amorphous InGaZnO4 of low density (5.24 g/cm³), O atom (bonded to 2 In and 2 Ga; 3.05 Å from the defect) at interstitial H (charge -1; as H on metal; nearest metals In at 1.7 Å, Ga at 3.1 Å, Ga at 3.5 Å, Zn at 3.7 Å and Ga at 3.7 Å) / HSE06 on r2SCAN geometries (remark: such values missed their lab check; a learned potential made the glass; usually not the lowest form at this charge) / quadrupole coupling C_Q of ¹⁷O -2.73 MHz